Computed values

Task: estimate the harmonic transition-state theory on RPBE//rev-vdW-DF2 result for the elementary step Rh(1,3-cyclohexadiene)* + O* → Rh(cyclo[CH2CHCHCHCHCH])* + OH* over Rh(211) (chd: 1,3-cyclohexadiene) (remark: an adsorbate's ring lies on the surface, and has nearly left its metal).
Answer: 300 °C reverse rate constant per site at unit coverages, log10(k/s⁻¹) 1.0

Q: What does harmonic transition-state theory on rev-vdW-DF2 give for the reaction Ru(C2H5)Cp(CO)2* → Ru(C2H4)Cp(CO)2* + H* on Ru(0001) (remark: this method missed its lab check on barriers; a ligand is bound by another atom than usual; an adsorbate's ring lies on the surface, and has nearly left its metal)?
A: The 300 °C reverse rate constant per site at unit coverages, log10(k/s⁻¹) is -6.8.

Task: estimate the harmonic transition-state theory on RPBE//rev-vdW-DF2 result for the reaction Al(iPr-amd)(CH3)2* → Al(iPr-amd)(CH3)* + CH3* on Al-terminated Ni2Al3(10-11) (iPr-amd: N,N'-diisopropylacetamidinate) (remark: the barrier may be too low, as DFT didn't follow the whole path; the barrier may be far too high, as the path may not begin at the reactant's lowest pose).
Answer: 300 °C reverse rate constant per site at unit coverages, log10(k/s⁻¹) 1.7 and log10 of the reactive sticking probability at 300 °C -15.6

Q: What does harmonic transition-state theory on rev-vdW-DF2 give for Ta(CH3O)4(NH2)* dissociation into Ta(CH3O)3(NH2)* + CH3O* on the nitrogen-terminated (10-11) surface of ε-TaN (remark: this method missed its lab check on barriers)?
A: The 300 °C reverse rate constant per site at unit coverages, log10(k/s⁻¹) is 0.5.

Q: What does harmonic transition-state theory on RPBE//rev-vdW-DF2 give for H2* → 2 H* on ethylbenzene-precovered Mo(321) (1.8 PhEt nm⁻²) (1.67 nm² cell, PhEt: ethylbenzene)?
A: The 300 °C reverse rate constant per site at unit coverages, log10(k/s⁻¹) is 6.8 and the log10 of the reactive sticking probability at 300 °C, assuming no blocking by the layer is -1.9.

Task: estimate the harmonic transition-state theory on r2SCAN+rVV10//rev-vdW-DF2 result for SiH2Cl2* scission to SiHCl2* + H* on Si-terminated IrSi (011) (axis convention b < a < c) precovered by 7.6 Si nm⁻² (1.57 nm² of surface per periodic cell) (remark: the same calculation in rev-vdW-DF2 missed its lab check on clean surfaces' barriers; a pose with a barely broken bond is lower; an adsorbed state may be short-lived).
Answer: 300 °C reverse rate constant per site at unit coverages, log10(k/s⁻¹) 0.9

Q: What does harmonic transition-state theory on RPBE//rev-vdW-DF2 give for decomposition of SiHI2* to SiI2* + H* on Ru/Si-terminated RuSi(110) in the CsCl structure type, preloaded with 14.4 F/nm² (0.97 nm² of surface per periodic cell) (remark: the surface itself rearranges; the layer rearranges into a lower form than its reference; an adsorbed state may be short-lived; the layer has a lower arrangement that the search missed; the search may have missed a lower arrangement of the layer; may include a further rebuilding of the surface; the layer is metastable; only an estimate, as no saddle converged; may be too fast, as any rise to the separated fragments isn't counted)?
A: The 300 °C reverse rate constant per site at unit coverages, log10(k/s⁻¹) is 6.1.

Task: estimate the harmonic transition-state theory on r2SCAN+rVV10//rev-vdW-DF2 result for the reaction Ir(EtCp)(cod)* → Ir(cyclo[C(CH2CH2)CHCHCHCH])(cod)* + H* on Ir(100) (cod: 1,5-cyclooctadiene) (remark: the same calculation in rev-vdW-DF2 missed its lab check on barriers; an adsorbate's ring lies on the surface, and has nearly left its metal).
Answer: 300 °C reverse rate constant per site at unit coverages, log10(k/s⁻¹) -22.7

Task: estimate the harmonic transition-state theory on RPBE//rev-vdW-DF2 result for the reaction SiCl2* → SiCl* + Cl* on Si-terminated Mo3Si(110) precovered with 14.8 Si per nm² (1.35 nm² cell) (remark: the surface itself rearranges; the layer rearranges into a higher form than its reference, and a lower one may exist; the layer has a lower arrangement that the search missed).
Answer: 300 °C reverse rate constant per site at unit coverages, log10(k/s⁻¹) 6.6

Task: estimate the harmonic transition-state theory on r2SCAN+rVV10//rev-vdW-DF2 result for the reaction H2* + Cl* → HCl* + H* on Si-terminated PtSi(011) (axes b < a < c) precovered with 6.3 Cl per nm² (1.58 nm² cell) (remark: the same calculation in rev-vdW-DF2 missed its lab check on clean surfaces' barriers; the surface itself rearranges).
Answer: 300 °C reverse rate constant per site at unit coverages, log10(k/s⁻¹) 5.0

Task: estimate the harmonic transition-state theory on rev-vdW-DF2 result for the reaction Al(C2H5)3F* → Al(C2H5)2F* + C2H5* on Al/Ru-terminated RuAl(110) (remark: this method missed its lab check on barriers).
Answer: 300 °C reverse rate constant per site at unit coverages, log10(k/s⁻¹) 6.7

Q: What does harmonic transition-state theory on RPBE//rev-vdW-DF2 give for Al(CH3CH(CH2)CH3)3(ads) + ZrCl4(ads) → Al(CH3CH(CH2)CH3)3Cl(ads) + ZrCl3(ads) on Al-terminated D0₂₃-ZrAl3(110) (remark: a reactant or product has no intact minimum)?
A: The 300 °C reverse rate constant per site at unit coverages, log10(k/s⁻¹) is 2.7.

Q: What does harmonic transition-state theory on r2SCAN+rVV10//rev-vdW-DF2 give for SiCl2F(ads) → SiCl2(ads) + F(ads) on tetragonal MoSi2(110) (Mo/Si termination) (remark: the same calculation in rev-vdW-DF2 missed its lab check on barriers; no saddle was found on the path)?
A: The 300 °C reverse rate constant per site at unit coverages, log10(k/s⁻¹) is 10.7.

Q: What does harmonic transition-state theory on optB88-vdW//rev-vdW-DF2 give for the reaction Co(tmeda)Cl2* → Co(tmeda)Cl* + Cl* on Co(0001) (tmeda: tetramethylethylenediamine) (remark: the same calculation in rev-vdW-DF2 missed its lab check on barriers; a pose with a barely broken bond is lower; the path may not begin at the reactant's pose; it probably has a faster way to split; no saddle was found on the path; further bonds break past the saddle)?
A: The 300 °C reverse rate constant per site at unit coverages, log10(k/s⁻¹) is 12.1.

Q: What does harmonic transition-state theory on RPBE//rev-vdW-DF2 give for the reaction CH3CH2CH3* → CH3CH2CH2* + H* on Al/Cu-terminated η2-CuAl(001) (axes b < c < a)?
A: The 300 °C reverse rate constant per site at unit coverages, log10(k/s⁻¹) is 0.8 and the log10 of the reactive sticking probability at 300 °C is -16.7.

Task: estimate the harmonic transition-state theory on RPBE//rev-vdW-DF2 result for the NbSi2(10-12) surface reaction HCN* → CH* + N* (Si-terminated slab, 3.9 at./nm² of preadsorbed Si) (1.53 nm² of surface per periodic cell) (remark: the surface itself rearranges; an adsorbed state may be short-lived; the search may have missed a lower arrangement of the layer).
Answer: 300 °C reverse rate constant per site at unit coverages, log10(k/s⁻¹) -5.5

Q: What does harmonic transition-state theory on rev-vdW-DF2 give for the surface reaction SiH3Cl* → SiH2Cl* + H* over CoSi(100) (Co/Si termination) at an iPr-dad coverage of 0.6 per nm² (1.56 nm² cell, iPr-dad: 1,4-diisopropyl-1,4-diazabutadiene) (remark: this method missed its lab check on clean surfaces' barriers)?
A: The 300 °C reverse rate constant per site at unit coverages, log10(k/s⁻¹) is 7.6 and the log10 of the reactive sticking probability at 300 °C, assuming no blocking by the layer is 0.0.

Q: What does harmonic transition-state theory on rev-vdW-DF2 give for the reaction SiCl2I2* → SiClI2* + Cl* on Si/Ti-terminated Ti5Si3(0001) (remark: this method missed its lab check on barriers; the program warned about an electronic state; it probably has a faster way to split; only an estimate, as no saddle converged; a reactant or product has no intact minimum)?
A: The 300 °C reverse rate constant per site at unit coverages, log10(k/s⁻¹) is -7.4.

Task: estimate the harmonic transition-state theory on rev-vdW-DF2 result for HI* + O* → OH* + I* on the mixed cobalt–silicon-terminated (110) surface of CoSi2 (remark: this method missed its lab check on barriers).
Answer: 300 °C reverse rate constant per site at unit coverages, log10(k/s⁻¹) 8.2

Task: estimate the harmonic transition-state theory on r2SCAN+rVV10//rev-vdW-DF2 result for the reaction Si2H6* → 2 SiH3* on Ni-terminated δ-Ni2Si(100) (axes b < a < c) precovered with 2.9 CH2CHCH2 per nm² (1.05 nm² cell) (remark: the same calculation in rev-vdW-DF2 missed its lab check on clean surfaces' barriers; the layer rearranges into a higher form than its reference, and a lower one may exist; only an estimate, as no saddle converged).
Answer: 300 °C reverse rate constant per site at unit coverages, log10(k/s⁻¹) 2.6 and log10 of the reactive sticking probability at 300 °C, assuming no blocking by the layer 0.0

Q: What does harmonic transition-state theory on RPBE//rev-vdW-DF2 give for the SiI2N(CH3)2* → SiIN(CH3)2* + I* step on ZrSi2(021) with Si termination and axes c < a < b (remark: no saddle was found on the path)?
A: The 300 °C reverse rate constant per site at unit coverages, log10(k/s⁻¹) is 1.1.

Task: estimate the harmonic transition-state theory on r2SCAN+rVV10//rev-vdW-DF2 result for CH3* → CH2* + H* over Al/Co-terminated CoAl(110) already carrying 7.7 CH3/nm² (0.91 nm² of surface per periodic cell) (remark: the same calculation in rev-vdW-DF2 missed its lab check on clean surfaces' barriers; the energy of spin polarization is rev-vdW-DF2's; the slab's lower magnetic state isn't used).
Answer: 300 °C reverse rate constant per site at unit coverages, log10(k/s⁻¹) 9.5

Q: What does harmonic transition-state theory on optB88-vdW//rev-vdW-DF2 give for the reaction Hf(MeCp)2(NH)* → Hf(MeCp)2* + NH* on Hf/N-terminated HfN(100) (remark: the same calculation in rev-vdW-DF2 missed its lab check on barriers; the barrier may be far too high, as the path may not begin at the reactant's lowest pose)?
A: The 300 °C reverse rate constant per site at unit coverages, log10(k/s⁻¹) is 8.0.

Q: What does harmonic transition-state theory on RPBE//rev-vdW-DF2 give for the transfer of one hydrogen atom from Si3H8* to the surface, leaving SiH3SiH2SiH2*, on NiSi(111) (Ni/Si-terminated, 2.6 preadsorbed PF3/nm²) (1.16 nm² of surface per periodic cell)?
A: The 300 °C reverse rate constant per site at unit coverages, log10(k/s⁻¹) is -0.2.